Crystal & Symmetry & Theory & Result \\
\hline
Li3In3W2O12 & R3 & r²SCAN & high-frequency dielectric constant 4.54; lowest optical phonon frequency at Γ 96 cm^-1; ω_max(Γ) with LO–TO splitting 884 cm^-1 \\
CaBa2I3Br3 & P-62m & r²SCAN & high-frequency dielectric constant 4.05 \\